DFT results

Al5Ga2P6As (R3m) by GGA-PBEsol => density 3.065 g/cm3, ⟨dNN⟩ 2.371 angstrom, unit-cell parameter a 3.884 angstrom, unit cell dimension c 66.57 angstrom, mean bond length between the Al site and its 4 nearest neighbours 2.378 angstrom